Calculated properties

Crystal  Symmetry  Case  Functional  Remark  Result
Pt2CuIn4(11-20)  R-3m  film 4.3 angstroms in thickness  LDA  -  E_vac − E_F 4.28 eV
BeZn2Se2Te(11-20)  P3m1  film 4.0 angstroms in thickness  r²SCAN  -  specific surface energy 0.33 J/m2
Sr6S5Se  C2/m  -  GGA-PBEsol  doubtful  electron effective mass 0.40 mₑ
GaAl2N2As  P3m1  point defect Zn_Al (site 3 of 4), 1 in every 16 substituted  optB86b-vdW  -  mean density of states in a window of roughly ±0.4 eV centred on E_F 0.087 states/eV per atom
InGa3N2As2  P3m1  point defect V_In (q = 0), 32-site supercell  rMS-RPBEl  -  highest spin magnetic moment among all atomic sites 0.093 μB
Ti3Te5  P-1  point defect V_Ti (q = 0) (site 4 of 4), tellurium-rich, 32 atoms/cell  HSE06  doubtful: it includes the strain energy of another functional's geometry  E_form 0.17 eV
Ta4Ir5Zn  P4/mmm  point defect Zn_Ta (q = 0) (site 2 of 2), 40-site supercell  BEEF-vdW  -  mean density of states in a window of roughly ±0.4 eV centred on E_F 0.643 states/eV per atom
Ba3Sr3Bi2SbCl3  Cm  -  PET-MAD-S 1.6 (machine-learned potential)  -  formation energy -1.80 eV/atom